Calculated properties

According to DFT (r2SCAN), Mgᵢ diffusion in ordered zincblende In₀.₅Ga₀.₅As (q = +2) has a hopping barrier within the (0 0 1) plane of 0.87 eV.
According to RPA+ on HSE06's orbitals, S migration by the vacancy mechanism in SiC (3C, on Si's site, paired with a vacancy of Si, charge 0, unpaired electrons: 2) (remark: HSE06's own value at that k-point differs by 0.31 eV from that with the cell's usual sampling, so the defect's levels disperse or its state differs; The program warned of lost_moment; this method missed its lab check) has a migration energy E_m for 3D transport of 4.89 eV.
According to RPA+ on r2SCAN's orbitals, Kᵢ diffusion in zincblende zinc(II) selenide (q = +1) (remark: this method missed its lab check) has a migration energy E_m for 3D transport of 0.71 eV.
According to DFT (r2SCAN), Zrᵢ diffusion in diamond-cubic carbon (q = 0) (remark: r2SCAN's barrier changed by +0.37 eV from the smaller supercell to the larger, so it may not be converged in the cell's size) has a migration energy E_m for 3D transport of 3.29 eV.
At the hybrid DFT (HSE06) level, Zn migration by the interstitial mechanism in GaAs (zinc-blende, charge 0) shows a migration energy E_m for 3D transport of 1.34 eV.
At the RPA+ on HSE06's orbitals level, H migration by the interstitial mechanism in GeO2 (rutile, charge +1) (remark: this method missed its lab check) shows an E_mig for diffusion along [0 0 1] of 0.78 eV.
At the hybrid DFT (HSE06) level, H migration by the interstitial mechanism in AlAs (zinc-blende, charge +1) shows a migration energy E_m for 3D transport of 0.55 eV.
According to RPA+ on r2SCAN's orbitals, Niᵢ diffusion in wurtzite aluminum nitride (q = 0) (remark: this method missed its lab check) has a hopping barrier within the (0 0 1) plane of 0.95 eV.
At the hybrid DFT (HSE06) level, migration of the Sr_Ti–V_Ti pair in rutile titania (q = -6) (remark: The guest and the vacancy have formal charges of one sign, so they may repel, and be kept together only by the definition) shows a migration barrier for 3D percolation of 1.83 eV.
At the DFT (r2SCAN) level, Mg migration by the interstitial mechanism in Sc2O3 [Ia-3] (bixbyite, charge +2) (remark: 1 of the search's elastic bands or relaxations gave no result, which could hide a lower path) shows a migration barrier for 3D percolation of 1.61 eV.
At the hybrid DFT (HSE06) level, Feᵢ diffusion in monoclinic hafnia (q = +3, unpaired electrons: 3) (remark: If the spin changes on the way, to 5 unpaired electrons, the barrier in r2SCAN could be as low as 3.09 eV; If the spin changes on the way, to 5 unpaired electrons, the barrier in HSE06 could be as low as 2.86 eV) shows a migration barrier for 3D percolation of 3.34 eV.
According to hybrid DFT (HSE06), Siᵢ diffusion in wurtzite gallium(III) nitride (q = +4) (remark: In r2SCAN another form that isn't compact lies up to 0.1 eV below the one that the barrier counts from; this method missed its lab check) has a hopping barrier within the (0 0 1) plane of 1.89 eV.
At the RPA+ on r2SCAN's orbitals level, B migration by the interstitial mechanism in Si2N2O (orthorhombic, charge +3) (remark: this method missed its lab check) shows an E_mig for diffusion along [0 0 1] of 1.53 eV.
According to HSE06 on a learned potential's paths, F migration by the vacancy mechanism in rutile NiF2 [P42/mnm] (charge: -1, path: the easiest) has an E_mig of 0.81 eV.
At the RPA+ on HSE06's orbitals level, Kᵢ diffusion in β-gallium(III) oxide (q = +1) (remark: this method missed its lab check) shows an E_mig for diffusion along [0 1 0] of 0.42 eV.
At the DFT (r2SCAN) level, Nᵢ diffusion in garnet Y₃Al₅O₁₂ (q = -1) (remark: this method missed its lab check) shows an E_mig for diffusion along [1 1 -1] of 0.96 eV.
According to r2SCAN on a learned potential's paths, Fe diffusion via vacancies in ferrite (iron) (path: the easiest) has an E_mig of 0.60 eV.
At the DFT (r2SCAN) level, Bᵢ diffusion in bcc molybdenum shows a migration barrier for 3D percolation of 1.29 eV.
According to hybrid DFT (HSE06), Siᵢ diffusion in orthorhombic yttrium trifluoride (q = 0) has a migration barrier height along [0 1 0] of 0.56 eV.
At the DFT (r2SCAN) level, Inᵢ diffusion in tetragonal STO (q = +3) shows a migration barrier for 3D percolation of 0.70 eV.
At the r2SCAN on a learned potential's paths level, Ca diffusion via vacancies in orthorhombic Ag5 Ca12 Mg1 [Immm] (path: the easiest) shows an E_mig of 0.46 eV.
At the DFT (r2SCAN) level, Nᵢ diffusion in orthorhombic nickel monosilicide shows a migration barrier height along [1 0 0] of 0.91 eV and an E_m (3D, upper bound) of 1.18 eV.
According to RPA+ on HSE06's orbitals, Fᵢ diffusion in hexagonal boron nitride (q = -1) (remark: this method missed its lab check) has a hopping barrier within the (0 0 1) plane of 0.50 eV.
According to CCSD(T) embedded in RPA+, Nᵢ diffusion in zircon-type hafnium orthosilicate (q = +3) (remark: this method missed its lab check) has a migration energy E_m for 3D transport of 2.56 eV.